Computed values

CuLaSrTe3 [Pnma] by r2SCAN+rVV10 → mean Bader charge (Sr) 1.50 e, mean Bader charge (La) 1.71 e, mean Bader charge (Cu) 0.14 e, mean Bader charge (Te) -1.12 e
B2 plutonium monotelluride by r2SCAN+rVV10 → net magnetic moment 3.00 μB per atom
UBr2F [R3m] by r2SCAN+rVV10 → other spins edge below the valence band top 3.01 eV, other spins edge above the conduction band bottom 0.71 eV
KMnFeCl6 [P312] by r2SCAN+U+rVV10 → effective density of valence states at 300 K 5e+20 per cm³, distance to the next valence band of its spin 0.00 eV, distance to the valence top of the other spin 0.92 eV
Rb3FrI4 [Cmmm] by r2SCAN+rVV10 → electron density of states mass 0.34 m_e, effective density of conduction states at 300 K 4.9e+18 per cm³, distance to the next conduction band 0.62 eV, hole mass 2.6 m_e, hole density of states mass 4.5 m_e, effective density of valence states at 300 K 2.4e+20 per cm³
CdRbP [P-6m2] by r2SCAN+rVV10 → calculated band gap 0.53 eV
C12H12N2 [P-1] by r2SCAN+rVV10 shifted to the HSE06 gap → refractive index at long wavelengths 1.79, electronic permittivity 3.20, refractive index at 589 nm 1.84, birefringence at long wavelengths 0.335, birefringence at 589 nm 0.383, Abbe number 20
FeCu2O4 [I4_1/amd] by r2SCAN+U → interband ε2 (0.5 eV) 5.2, interband ε2 (0.75 eV) 1.5, interband ε2 (1 eV) 2.3, interband ε2 (1.25 eV) 2.4, interband ε2 (1.5 eV) 1.4, interband ε2 (2 eV) 2.2